First-principles data

trigonal Zr6VSb2 [P31m, trigonal], neutral H interstitial (H_{i}), 27-atom supercell, referenced to the pure elements by r2SCAN+SOC (remark: doubtful: it includes the strain energy of another functional's geometry) => formation energy -0.70 eV
orthorhombic Cs2PtCl2Br2 [Pmm2, orthorhombic], Te at the Br position (Te_{Br}), 1-in-8 replacement by HSE => lattice parameter along the a axis 4.835 Å, cell length b 7.784 Å, unit cell dimension c 7.785 Å, average distance from the impurity site to its closest neighbour 2.521 Å, change in average atomic volume 1.842 %
monoclinic Pd2Ge2S4TeSe [Cm, monoclinic] by HSE => theoretical bandgap 1.86 eV
monoclinic PtPdIn(010) surface [C2/m, monoclinic], 4.1 Å slab by HSE => WF 4.50 eV
monoclinic Ti2VSe6 [C2/m, monoclinic], two-dimensional crystal, 1 monolayer by rVV10 => net spin moment 0.14 Bohr magnetons per atom
HfPtNiZn [F-43m], Ti substituting for Hf, 25% Ti by WC => D(E) averaged from about 0.4 eV below to about 0.4 eV above E_F 0.623 states/eV per atom
cubic Sc4As3Se [Pm-3m, cubic] by HSEsol => VRH Poisson's ratio 0.224, polycrystalline longitudinal elastic wave velocity v_l 6.091 km/s, shear sound speed (polycrystalline) 3.634 km/s, Debye characteristic temperature from elastic data 443.0 K
trigonal Cs2LaAgI6(10-10) surface [P-3m1, trigonal], 14.5 Å slab by HSE => theoretical lowest direct band-gap energy E_dir 3.612 eV
tetragonal HfTi2Si2(100) surface [P4/mbm, tetragonal], 6.9 Å slab by r2SCAN+SOC => surface energy per unit area 2.52 J m⁻²
rhombohedral MnFe3Si4 [R3, rhombohedral] by GGA-PBEsol => lattice parameter along the a axis 6.245 Å, unit cell dimension c 7.658 Å
cubic HfZrMnFe [F-43m, cubic], neutral Zr on the Mn site (Zr_{Mn}), 32 atoms per supercell by HSE => D(E) averaged from about 0.4 eV below to about 0.4 eV above E_F 0.383 states/eV per atom, spin polarisation near the Fermi level 10.89 %, net spin magnetisation per cell 3.383 μ_B, largest local magnetic moment (spin contribution) 1.018 μ_B
trigonal Zr3PtNi2Zn3 [P31m, trigonal] by r²SCAN => D(E) averaged from about 0.4 eV below to about 0.4 eV above E_F 0.664 states/eV per atom
L12 Au3Cu(311) surface, 6.0 Å slab by WC => WF 4.79 eV
monoclinic Ga2AlPAs2 [C2, monoclinic], Pb at the Ga position (Pb_{Ga}) (next to 3 As and 1 P), 1-in-12 replacement by GGA-PBEsol => substitution energy 1.88 eV
monoclinic Cs2CO3 [P2_1/c, monoclinic], neutral C vacancy (V_{C}), 24 atoms per supercell by GGA-PBEsol => theoretical widest band gap in the vicinity of the Fermi level 2.112 eV, theoretical energy separation between the highest filled and lowest empty states 2.112 eV
Nb2Ti3C5 [C2/m], (100) surface, 13.3 Å film by HISS => D(E) averaged from about 0.2 eV below to about 0.2 eV above E_F 0.206 states/eV per atom
tetragonal Ni2B [I4/mcm, tetragonal] by HSE => D(E) averaged from about 0.4 eV below to about 0.4 eV above E_F 0.385 states/eV per atom
paramontroseite VO2 [Pnma], Bi substituting for V, 1 in 8 by HSE12s (remark: doubtful: the cell isn't fully relaxed) => D(E) averaged from about 0.4 eV below to about 0.4 eV above E_F 0.000 states/eV per atom, net spin magnetisation per cell 6 μ_B, largest local magnetic moment (spin contribution) 0.882 μ_B
tetragonal Mn2Au9Ag [P4/mmm, tetragonal] by PBEsol+DMFT (remark: not the ground state) => largest long-lived d-shell local moment in the paramagnetic state 3.941 μ_B, instantaneous d-shell moment (maximum over sites) 4.008 μ_B
cubic V [Im-3m, cubic] by HSE => D(E) averaged from about 0.4 eV below to about 0.4 eV above E_F 1.266 states/eV per atom
AlPSiS, neutral Si on the Al site (Si_{Al}) in a sheet, 48 atoms per supercell by r²SCAN (remark: doubtful) => WF 4.26 eV
hexagonal WMo4N5 [P-6m2, hexagonal], O at the N position (O_{N}) (site 3 of 3), 1-in-20 replacement by DFT-LDA (remark: doubtful: it includes the strain energy of another functional's geometry) => substitution energy 0.18 eV
chalcopyrite CuGaTe2 [I-42d, tetragonal], Cr at the Ga position (Cr_{Ga}), 1-in-10 replacement by r²SCAN => lattice parameter along the a axis 6.025 Å, unit cell dimension c 12.05 Å, mean dopant–neighbour distance over the 4 closest atoms 2.666 Å, change in average atomic volume 0.082 %
HfScAl3 [C2] by PET-OMat-S (machine-learned potential) => average volume per atom 18.8 Å³/atom